Simulation summary

amorphous InGaZnO4, In atom (neighbours O at 2.11, 2.16, 2.16, 2.18 and 2.27 Å; nearest metal Zn at 3.05 Å; 2.26 Å from the defect) at an O vacancy (charge +1; the missing O was bonded to 3 In and 1 Ga; nearest metals In at 2.1 Å, In at 2.3 Å, Ga at 2.3 Å, In at 2.5 Å and Ga at 3.4 Å) by r2SCAN (remark: a learned potential made the glass; it may ionize in a larger cell; this form is never the stable one in HSE06) => net s spin on the atom (in its PAW sphere) 0.026 electrons, net p spin on the atom (in its PAW sphere) 0.010 electrons, net d spin on the atom (in its PAW sphere) 0.003 electrons
In-Ga-Zn oxide (amorphous, 4:2:3 metal atomic ratio), In atom (neighbours O at 2.11, 2.16, 2.18 and 2.28 Å; nearest metal In at 3.16 Å; 3.2 Å from the defect) with the most spin in its sphere at an O vacancy (charge +1; the missing O was bonded to 2 In and 2 Zn; nearest metals In at 2.0 Å, Zn at 2.2 Å, Zn at 2.6 Å, In at 3.2 Å and In at 3.5 Å) by HSE06 on r²SCAN geometries (remark: a learned potential made the glass; it may ionize in a larger cell; this form is never the stable one in HSE06) => net s spin on the atom (in its PAW sphere) 0.142 electrons, net p spin on the atom (in its PAW sphere) 0.034 electrons, net d spin on the atom (in its PAW sphere) 0.006 electrons
non-crystalline Ga-Zn oxide of metal composition Ga:Zn = 5:1, Ga atom (neighbours O at 1.85, 1.87, 1.93 and 1.96 Å; nearest metal Ga at 2.85 Å; 2.28 Å from the defect) at an O vacancy holding one H (charge 0; as H on metal; the missing O was bonded to 3 Ga; nearest metals Ga at 1.7 Å, Ga at 2.2 Å, Ga at 2.3 Å, Zn at 3.2 Å and Ga at 3.5 Å) by HSE06 on r²SCAN geometries (remark: a learned potential made the glass; this form is never the stable one in HSE06) => net s spin on the atom (in its PAW sphere) 0.015 electrons, net p spin on the atom (in its PAW sphere) 0.024 electrons, net d spin on the atom (in its PAW sphere) 0.013 electrons
non-crystalline In-Ga oxide of metal composition In:Ga = 1:5, Ga atom (neighbours O at 1.83, 1.86, 2.02 and 2.10 Å; nearest metal Ga at 2.97 Å; 3.67 Å from the defect) at an O vacancy (charge +1; the missing O was bonded to 3 Ga; nearest metals Ga at 1.8 Å, Ga at 1.8 Å, Ga at 2.0 Å, Ga at 3.3 Å and Ga at 3.5 Å) by r2SCAN (remark: a learned potential made the glass; this form is never the stable one in HSE06) => net s spin on the atom (in its PAW sphere) 0.010 electrons, net p spin on the atom (in its PAW sphere) 0.008 electrons, net d spin on the atom (in its PAW sphere) 0.001 electrons
non-crystalline Ga-Zn oxide of metal composition Ga:Zn = 1:5, O atom (neighbours Ga at 1.82 Å (which has 4 O), Ga at 1.89 Å (3 O), Zn at 2.22 Å (4 O), Zn at 2.35 Å (4 O); 3.77 Å from the defect) at an O vacancy holding one H (charge 0; as H on metal; the missing O was bonded to 2 Ga and 1 Zn; nearest metals Ga at 1.9 Å, Ga at 2.0 Å, Ga at 2.5 Å, Zn at 2.5 Å and Zn at 3.1 Å) by HSE06 on r²SCAN geometries (remark: a learned potential made the glass; this form is never the stable one in HSE06) => net s spin on the atom (in its PAW sphere) 0.003 electrons, net p spin on the atom (in its PAW sphere) 0.061 electrons
amorphous In-Ga-Zn oxide (In:Ga:Zn = 2:3:1), O atom (neighbours Ga at 1.86 Å (which has 4 O), Ga at 1.91 Å (4 O), Ga at 1.94 Å (3 O); 2.65 Å from the defect) at an O vacancy (charge +1; the missing O was bonded to 2 In and 1 Ga; nearest metals Ga at 1.8 Å, In at 2.5 Å, In at 2.5 Å, Zn at 2.9 Å and Ga at 3.0 Å) by LAK on r²SCAN geometries (remark: a learned potential made the glass; it may ionize in a larger cell; this form is never the stable one in HSE06) => net s spin on the atom (in its PAW sphere) 0.008 electrons, net p spin on the atom (in its PAW sphere) 0.044 electrons
In-Ga-Zn oxide (amorphous, 1:2:1 metal atomic ratio), In atom (neighbours O at 2.08, 2.11, 2.12, 2.16 and 2.17 Å; nearest metal Ga at 3.16 Å; 4.88 Å from the defect) at an O vacancy holding one H (charge 0; as H on metal; the missing O was bonded to 1 In and 2 Zn; nearest metals Zn at 1.8 Å, Zn at 1.8 Å, In at 2.6 Å, Ga at 3.3 Å and Ga at 3.7 Å) by r2SCAN (remark: a learned potential made the glass; this form is never the stable one in HSE06) => net s spin on the atom (in its PAW sphere) 0.002 electrons, net p spin on the atom (in its PAW sphere) 0.002 electrons, net d spin on the atom (in its PAW sphere) 0.001 electrons
In-Ga-Zn oxide (amorphous, 4:1:1 metal atomic ratio), In atom (neighbours O at 2.01, 2.12, 2.16, 2.16 and 2.21 Å; nearest metal In at 3.08 Å; 3.91 Å from the defect) at an O vacancy (charge +1; the missing O was bonded to 3 In and 1 Zn; nearest metals In at 2.2 Å, In at 2.3 Å, Zn at 2.6 Å, In at 2.6 Å and Ga at 3.3 Å) by r2SCAN (remark: a learned potential made the glass; it may ionize in a larger cell; this form is never the stable one in HSE06) => net s spin on the atom (in its PAW sphere) 0.007 electrons, net p spin on the atom (in its PAW sphere) 0.001 electrons, net d spin on the atom (in its PAW sphere) 0.001 electrons
In-Ga-Zn oxide (amorphous, 2:1:2 metal atomic ratio), In atom (neighbours O at 2.03, 2.03, 2.15 and 2.24 Å; nearest metal Zn at 3.01 Å; 2.07 Å from the defect) at an O vacancy (charge +1; the missing O was bonded to 1 In, 1 Ga and 1 Zn; nearest metals Ga at 1.7 Å, Zn at 2.0 Å, In at 2.1 Å, In at 3.3 Å and Zn at 3.4 Å) by HSE06 on r²SCAN geometries (remark: a learned potential made the glass; the structure isn't a minimum in HSE06; this form is never the stable one in HSE06) => net s spin on the atom (in its PAW sphere) 0.008 electrons, net p spin on the atom (in its PAW sphere) 0.021 electrons, net d spin on the atom (in its PAW sphere) 0.011 electrons
In-Ga-Zn oxide (amorphous, 1:3:6 metal atomic ratio), Zn atom (neighbours O at 1.89, 2.06 and 2.07 Å; nearest metal Zn at 2.64 Å; 1.95 Å from the defect) with the most spin in its sphere at an O vacancy (charge +1; the missing O was bonded to 4 Zn; nearest metals Zn at 1.9 Å, Zn at 2.0 Å, Zn at 2.8 Å, Zn at 2.9 Å and Zn at 3.2 Å) by HSE06 on r²SCAN geometries (remark: a learned potential made the glass; this form is never the stable one in HSE06) => net s spin on the atom (in its PAW sphere) 0.091 electrons, net p spin on the atom (in its PAW sphere) 0.063 electrons, net d spin on the atom (in its PAW sphere) 0.003 electrons
amorphous Ga2O3, Ga atom (neighbours O at 1.84, 1.85, 1.89 and 1.91 Å; nearest metal Ga at 3.01 Å; 4.41 Å from the defect) at an O vacancy holding one H (charge 0; as H on metal; the missing O was bonded to 3 Ga; nearest metals Ga at 1.8 Å, Ga at 1.8 Å, Ga at 2.5 Å, Ga at 3.1 Å and Ga at 3.4 Å) by r2SCAN (remark: a learned potential made the glass; this form is never the stable one in HSE06) => net s spin on the atom (in its PAW sphere) 0.005 electrons, net p spin on the atom (in its PAW sphere) 0.005 electrons, net d spin on the atom (in its PAW sphere) 0.001 electrons
In-Ga-Zn oxide (amorphous, 1:4:1 metal atomic ratio), Ga atom (neighbours O at 1.79, 1.85, 1.87 and 2.00 Å; nearest metal Ga at 2.91 Å; 3.93 Å from the defect) at an O vacancy (charge +1; the missing O was bonded to 3 Ga; nearest metals Ga at 1.7 Å, Ga at 1.9 Å, Ga at 2.6 Å, Zn at 3.4 Å and Ga at 3.4 Å) by HSE06 on r²SCAN geometries (remark: a learned potential made the glass; this form is never the stable one in HSE06) => net s spin on the atom (in its PAW sphere) -0.001 electrons, net p spin on the atom (in its PAW sphere) -0.002 electrons, net d spin on the atom (in its PAW sphere) 0.002 electrons
In-Ga-Zn oxide (amorphous, 1:3:2 metal atomic ratio), H atom (neighbours Ga at 1.62 Å (which has 3 O), Ga at 1.84 Å (3 O); nearest O at 2.83 and 2.90 Å) at an O vacancy holding one H (charge 0; as H on metal; the missing O was bonded to 2 Ga and 1 Zn; nearest metals Ga at 1.8 Å, Ga at 1.9 Å, Zn at 2.6 Å, Ga at 3.5 Å and Zn at 3.6 Å) by LAK on r²SCAN geometries (remark: a learned potential made the glass; this form is never the stable one in HSE06) => net s spin on the atom (in its PAW sphere) 0.000 electrons
non-crystalline In-Zn oxide of metal composition In:Zn = 1:3, In atom (neighbours O at 2.11, 2.18, 2.19 and 2.27 Å; nearest metal Zn at 3.01 Å; 2.17 Å from the defect) with the most spin in its sphere at an O vacancy (charge +1; the missing O was bonded to 2 In and 1 Zn; nearest metals Zn at 1.8 Å, In at 2.2 Å, In at 2.3 Å, Zn at 3.2 Å and Zn at 3.3 Å) by LAK on r²SCAN geometries (remark: a learned potential made the glass; it may ionize in a larger cell; this form is never the stable one in HSE06) => net s spin on the atom (in its PAW sphere) 0.125 electrons, net p spin on the atom (in its PAW sphere) 0.077 electrons, net d spin on the atom (in its PAW sphere) -0.001 electrons
In-Ga-Zn oxide (amorphous, 1:1:2 metal atomic ratio), O atom (neighbours Zn at 1.90 Å (which has 3 O), Zn at 2.01 Å (4 O), Zn at 2.05 Å (4 O), In at 2.26 Å (5 O); 2.4 Å from the defect) at an O vacancy (charge +1; the missing O was bonded to 1 In, 1 Ga and 2 Zn; nearest metals Zn at 1.8 Å, Zn at 2.1 Å, In at 2.1 Å, Ga at 2.4 Å and Zn at 3.5 Å) by r2SCAN (remark: a learned potential made the glass; it may ionize in a larger cell; this form is never the stable one in HSE06) => net s spin on the atom (in its PAW sphere) 0.008 electrons, net p spin on the atom (in its PAW sphere) 0.068 electrons
non-crystalline In-Zn oxide of metal composition In:Zn = 1:2, O atom (neighbours Zn at 1.96 Å (which has 4 O), Zn at 2.02 Å (4 O), Zn at 2.02 Å (5 O), In at 2.16 Å (5 O); 2.48 Å from the defect) at interstitial H (charge 0; as H on metal; nearest metals Zn at 1.7 Å, In at 2.1 Å, In at 2.5 Å, Zn at 2.9 Å and Zn at 3.0 Å) by HSE06 on r²SCAN geometries (remark: a learned potential made the glass; the structure isn't a minimum in HSE06; this form is never the stable one in HSE06) => net s spin on the atom (in its PAW sphere) 0.005 electrons, net p spin on the atom (in its PAW sphere) 0.130 electrons
non-crystalline In-Ga oxide of metal composition In:Ga = 1:1, O atom (neighbours Ga at 1.79 Å (which has 3 O), In at 2.08 Å (6 O), In at 2.15 Å (5 O); 2.95 Å from the defect) at an O vacancy (charge +1; the missing O was bonded to 1 In and 2 Ga; nearest metals In at 1.5 Å, Ga at 1.8 Å, Ga at 3.5 Å, Ga at 3.5 Å and In at 3.5 Å) by r2SCAN (remark: a learned potential made the glass; this form is never the stable one in HSE06) => net s spin on the atom (in its PAW sphere) 0.003 electrons, net p spin on the atom (in its PAW sphere) 0.058 electrons
amorphous In-Ga-Zn oxide (In:Ga:Zn = 2:1:3), O atom (neighbours Ga at 1.93 Å (which has 5 O), Zn at 1.97 Å (4 O), Zn at 2.05 Å (4 O); 2.64 Å from the defect) at interstitial H (charge 0; as H on metal; nearest metals Zn at 1.7 Å, Zn at 1.7 Å, Zn at 2.6 Å, Zn at 2.8 Å and Zn at 3.1 Å) by r2SCAN (remark: a learned potential made the glass; this form is never the stable one in HSE06) => net s spin on the atom (in its PAW sphere) 0.003 electrons, net p spin on the atom (in its PAW sphere) 0.107 electrons
In-Ga-Zn oxide (amorphous, 10:1:1 metal atomic ratio), H atom (neighbours In at 1.87 Å (which has 5 O), In at 2.14 Å (4 O); nearest O at 2.56 and 2.77 Å) at an O vacancy holding one H (charge 0; as H on metal; the missing O was bonded to 3 In; nearest metals In at 2.1 Å, In at 2.1 Å, In at 3.1 Å, In at 3.7 Å and Ga at 3.7 Å) by HSE06 on r²SCAN geometries (remark: a learned potential made the glass; it may ionize in a larger cell; this form is never the stable one in HSE06) => net s spin on the atom (in its PAW sphere) 0.002 electrons
non-crystalline In-Zn oxide of metal composition In:Zn = 5:1, H atom (neighbours Zn at 1.75 Å (which has 4 O), In at 2.10 Å (4 O); nearest O at 2.29 and 2.43 Å) at interstitial H (charge 0; as H on metal; nearest metals Zn at 1.7 Å, In at 2.1 Å, In at 3.0 Å, In at 3.1 Å and In at 3.2 Å) by HSE06 on r²SCAN geometries (remark: a learned potential made the glass; the structure isn't a minimum in HSE06; this form is never the stable one in HSE06) => net s spin on the atom (in its PAW sphere) 0.185 electrons
non-crystalline In-Ga oxide of metal composition In:Ga = 1:2, In atom (neighbours O at 2.05, 2.11, 2.13, 2.13, 2.16 and 2.39 Å; nearest metal Ga at 3.10 Å; 4.7 Å from the defect) at an O vacancy holding one H (charge 0; as H on metal; the missing O was bonded to 2 In and 1 Ga; nearest metals Ga at 1.8 Å, In at 2.2 Å, In at 2.3 Å, Ga at 3.0 Å and Ga at 3.4 Å) by r2SCAN (remark: a learned potential made the glass; this form is never the stable one in HSE06) => net s spin on the atom (in its PAW sphere) 0.002 electrons, net p spin on the atom (in its PAW sphere) 0.001 electrons, net d spin on the atom (in its PAW sphere) 0.001 electrons
non-crystalline Ga-Zn oxide of metal composition Ga:Zn = 1:2, Ga atom (neighbours O at 1.79, 1.81 and 1.83 Å; nearest metal Zn at 3.04 Å; 1.88 Å from the defect) at an O vacancy (charge +1; the missing O was bonded to 1 Ga and 2 Zn; nearest metals Zn at 1.7 Å, Ga at 1.9 Å, Zn at 2.5 Å, Zn at 3.4 Å and Zn at 3.4 Å) by LAK on r²SCAN geometries (remark: a learned potential made the glass; this form is never the stable one in HSE06) => net s spin on the atom (in its PAW sphere) 0.027 electrons, net p spin on the atom (in its PAW sphere) 0.062 electrons, net d spin on the atom (in its PAW sphere) 0.012 electrons
non-crystalline Ga-Zn oxide of metal composition Ga:Zn = 1:1, Ga atom (neighbours O at 1.82, 1.82 and 1.87 Å; nearest metal Zn at 2.71 Å; 1.87 Å from the defect) at an O vacancy (charge +1; the missing O was bonded to 2 Ga and 1 Zn; nearest metals Ga at 1.9 Å, Zn at 2.2 Å, Ga at 2.9 Å, Ga at 3.0 Å and Ga at 3.6 Å) by HSE06 on r²SCAN geometries (remark: a learned potential made the glass; this form is never the stable one in HSE06) => net s spin on the atom (in its PAW sphere) 0.045 electrons, net p spin on the atom (in its PAW sphere) 0.082 electrons, net d spin on the atom (in its PAW sphere) 0.016 electrons
amorphous In-Ga-Zn oxide (In:Ga:Zn = 5:1:6), O atom (neighbours Zn at 1.94 Å (which has 4 O), Zn at 2.07 Å (5 O), Zn at 2.15 Å (5 O), In at 2.19 Å (5 O); 2.54 Å from the defect) at interstitial H (charge 0; as H on metal; nearest metals Zn at 1.8 Å, Zn at 1.8 Å, Zn at 1.8 Å, In at 2.9 Å and Zn at 3.3 Å) by LAK on r²SCAN geometries (remark: a learned potential made the glass; the structure isn't a minimum in HSE06; this form is never the stable one in HSE06) => net s spin on the atom (in its PAW sphere) 0.004 electrons, net p spin on the atom (in its PAW sphere) 0.118 electrons
amorphous In-Zn oxide (In:Zn = 1:1), O atom (neighbours Zn at 1.93 Å (which has 4 O), Zn at 1.94 Å (4 O), Zn at 1.97 Å (4 O), Zn at 1.98 Å (5 O); 2.41 Å from the defect) at interstitial H (charge 0; as H on metal; nearest metals Zn at 1.8 Å, Zn at 1.8 Å, In at 3.6 Å, In at 3.6 Å and Zn at 3.6 Å) by LAK on r²SCAN geometries (remark: a learned potential made the glass; this form is never the stable one in HSE06) => net s spin on the atom (in its PAW sphere) 0.006 electrons, net p spin on the atom (in its PAW sphere) 0.137 electrons
In-Ga-Zn oxide (amorphous, 3:1:2 metal atomic ratio), O atom (neighbours Zn at 1.99 Å (which has 4 O), In at 2.10 Å (4 O), In at 2.13 Å (6 O), In at 2.54 Å (7 O); 3.53 Å from the defect) at an O vacancy (charge +1; the missing O was bonded to 3 In and 1 Ga; nearest metals In at 2.0 Å, In at 2.2 Å, In at 2.3 Å, Ga at 2.9 Å and Zn at 3.2 Å) by LAK on r²SCAN geometries (remark: a learned potential made the glass; this form is never the stable one in HSE06) => net s spin on the atom (in its PAW sphere) 0.005 electrons, net p spin on the atom (in its PAW sphere) 0.076 electrons
amorphous In2O3, In atom (neighbours O at 2.08, 2.13, 2.16, 2.20 and 2.23 Å; nearest metal In at 3.08 Å; 4.96 Å from the defect) at an O vacancy holding one H (charge 0; as H on metal; the missing O was bonded to 3 In; nearest metals In at 2.1 Å, In at 2.5 Å, In at 2.5 Å, In at 3.3 Å and In at 3.6 Å) by LAK on r²SCAN geometries (remark: a learned potential made the glass; it may ionize in a larger cell; this form is never the stable one in HSE06) => net s spin on the atom (in its PAW sphere) 0.003 electrons, net p spin on the atom (in its PAW sphere) 0.002 electrons, net d spin on the atom (in its PAW sphere) 0.001 electrons
amorphous In-Ga-Zn oxide (In:Ga:Zn = 3:2:1), In atom (neighbours O at 2.07, 2.09, 2.12 and 2.40 Å; nearest metal Ga at 2.92 Å; 2.31 Å from the defect) with the most spin in its sphere at an O vacancy holding one H (charge 0; as H on metal; the missing O was bonded to 3 In; nearest metals In at 2.0 Å, In at 2.3 Å, In at 2.5 Å, In at 3.0 Å and In at 3.5 Å) by r2SCAN (remark: a learned potential made the glass; it may ionize in a larger cell; this form is never the stable one in HSE06) => net s spin on the atom (in its PAW sphere) 0.081 electrons, net p spin on the atom (in its PAW sphere) 0.053 electrons, net d spin on the atom (in its PAW sphere) 0.009 electrons
In-Ga-Zn oxide (amorphous, 5:1:3 metal atomic ratio), In atom (neighbours O at 2.11, 2.16, 2.17, 2.21 and 2.46 Å; nearest metal Zn at 3.02 Å; 2.11 Å from the defect) at an O vacancy (charge +1; the missing O was bonded to 3 In and 1 Zn; nearest metals Zn at 1.9 Å, In at 2.1 Å, In at 2.2 Å, In at 2.8 Å and Zn at 3.0 Å) by r2SCAN (remark: a learned potential made the glass; it may ionize in a larger cell; this form is never the stable one in HSE06) => net s spin on the atom (in its PAW sphere) 0.051 electrons, net p spin on the atom (in its PAW sphere) 0.030 electrons, net d spin on the atom (in its PAW sphere) 0.008 electrons
non-crystalline In-Zn oxide of metal composition In:Zn = 2:1, O atom (neighbours Zn at 1.95 Å (which has 4 O), In at 2.10 Å (6 O), In at 2.14 Å (6 O); H at 2.27 Å; 2.27 Å from the defect) at interstitial H (charge 0; as H on metal; nearest metals Zn at 1.8 Å, Zn at 1.9 Å, Zn at 2.4 Å, In at 2.6 Å and In at 2.9 Å) by HSE06 on r²SCAN geometries (remark: a learned potential made the glass; the structure isn't a minimum in HSE06; this form is never the stable one in HSE06) => net s spin on the atom (in its PAW sphere) 0.005 electrons, net p spin on the atom (in its PAW sphere) 0.162 electrons